First-principles data

crystal	symmetry	case	theory	remark	result	experiment
tetragonal CdIBr	No. 129	-	WC	-	average DOS within approximately ±0.2 eV of the Fermi level 0.146 states/eV per atom	-
1T-tin disulfide	-	-	r2SCAN+D3(BJ)	-	atomic volume 22.9 Å3/atom	-
cubic Ga3O4	No. 227	-0.8% strain applied along the [001] axis	GGA-PBE	-	average DOS within approximately ±0.4 eV of the Fermi level 0.204 states/eV per atom; E_strained − E_unstrained 0.267 meV atom⁻¹; uniaxial stress σ (positive in tension) -0.943 GPa	-
hexagonal AlB5P6	No. 187	-	PBE+D3(BJ)	-	density 2.188 g/cm³; mean distance to the closest neighbouring atom 1.938 angstrom; cell length a 3.357 angstrom; cell length c 20.75 angstrom; mean distance between the phosphorus site and the 3 closest atoms 1.938 angstrom	-
InGa3Se4	P3m1	-1.5% biaxial strain in the (0001) plane	DFT-LDA	-	directionally averaged hole effective mass (harmonic mean) 0.185 m_0; E_strained − E_unstrained 3.796 meV atom⁻¹; average in-plane stress (σxx + σyy)/2 (tensile > 0) -1.700 GPa	-
orthorhombic Pd3AuCu4	No. 25	-2% strain applied along the [001] axis	PET-OMat-S (machine-learned potential)	-	E_strained − E_unstrained 2.707 meV atom⁻¹; uniaxial stress σ (positive in tension) -3.293 GPa	-
CrB-type YbSi	-	-	PET-OMat-S (machine-learned potential)	without LO-TO splitting	highest optical phonon frequency at Γ 339 cm^-1	-
monoclinic TiSe2O6	No. 14	under biaxial strain of +3% in the (100) plane	DFT-LDA	-	computed direct gap Eg,dir 2.434 eV	-
cubic TiNi3	No. 221	same cell size and shape as FeNi3	SevenNet-0 (machine-learned potential)	-	arithmetic mean of the Voigt and Reuss shear moduli 75.35 GPa; VRH-averaged elastic modulus E 205.6 GPa; elastic tensor component C11 327.6 GPa; elastic tensor component C12 214.5 GPa; elastic tensor component C44 91.31 GPa; νH 0.364	-
bcc iron	No. 229	-	GGA-PBE	-	elastic tensor component C12 150.5 GPa; elastic tensor component C44 106.0 GPa; maximum local spin moment 2.208 Bohr magnetons; νH 0.304; longitudinal sound speed in the polycrystalline material 6.176 km/s; aggregate shear-wave velocity VS 3.278 km/s	C12 141 GPa (α, single crystal), C44 116 GPa (α (ferrite), single crystal), ordered moment 2.2 μB (for Fe, polarized neutron diffraction), Poisson's ratio 0.28 (welded), longitudinal speed of sound 5900 m/s (typical value), transverse speed of sound 3.23 km/s (polycrystal, 293 K)
rhombohedral Hg2PF	No. 160	-	RPBE	-	average DOS within approximately ±0.2 eV of the Fermi level 0.209 states/eV per atom; average Fermi velocity 5.298 10⁵ m/s	-
orthorhombic W2IrPt	No. 25	under biaxial strain of -1.5% in the (100) plane	r²SCAN	-	cell length a 2.787 angstrom; unit-cell parameter b 4.404 angstrom; cell length c 4.827 angstrom; density 21.16 g/cm³; mean distance to the closest neighbouring atom 2.717 angstrom; minimum distance from Pt to its nearest neighbors 2.718 angstrom	-